AsAuCaSr in F-43m, #216 by PET-OMAD-S (machine-learned potential) -> E_f -0.94 eV per atom
Rb4SSe in P4/mmm by vdW-DF-cx -> E_f -1.28 eV per atom
C4Si2VW in P3m1, #156 by MS-PBEl -> E_f 0.12 eV per atom
ordered Ta2Si0.75Ge0.25 in P422, #89 by HSE06 hybrid DFT -> E_f -0.60 eV per atom